DFT results

Q: What does HSE06 on r²SCAN geometries give for an In atom (bonded to 6 O; to 5 O without the defect; 3.66 Å from the defect) at an O vacancy (charge +2; the missing O was bonded to 1 In, 2 Ga and 1 Zn; nearest metals In at 2.4 Å, Ga at 2.5 Å, Zn at 2.5 Å, Ga at 2.7 Å and Ga at 3.3 Å) in amorphous InGaZnO4 of low density (5.53 g/cm³) (remark: such values missed their lab check, which had only other elements; a learned potential made the glass)?
A: The C_Q (e²qQ/h) of ¹¹⁵In is -150 MHz.